First-principles data

- Ca2EuO6Sb (Pc): r2SCAN meta-GGA europium 5d occupation number per atom 1.2, centroid of the occupied Eu 5d PDOS (E_VBM = 0) -2.37 eV, europium 4f occupation number per atom 6.2, centroid of the occupied Eu 4f PDOS (E_VBM = 0) -0.86 eV, antimony 5s occupation number per atom 0.7, centroid of the occupied Sb 5s PDOS (E_VBM = 0) -7.21 eV
- As2S4Sn3Te2 (R-3m), p-type carriers: HSE06 + SOC maximum power factor divided by relaxation time at 300 K with a Seebeck coefficient magnitude of at least 100 μV/K 10 ×10¹⁰ W/(m K² s)